First-principles data

amorphous oxide of In and Ga in the atomic ratio 1:2, O atom (bonded to 1 In and 2 Ga at 1.81 to 2.21 Å), pristine, quenched model 3 | DFT-r2SCAN (remark: such values missed their lab check; a learned potential made the glass) | quadrupole coupling C_Q of ¹⁷O -4.70 MHz | field-gradient asymmetry η 0.89
fluorinated MgO(111), with 13.1 bridging F per nm², recoil ejection of Mg from the surface, 0 K, 0.91 nm² cell, Mg kicked outward along the normal, 3 Mg-O and 3 Mg-F bonds to the surface, 0.96 Å below the topmost atom | RPBE on r²SCAN geometries (remark: not checked against measurements) | frozen-atom removal energy (to take neutral Mg far away with every atom frozen) 10.70 eV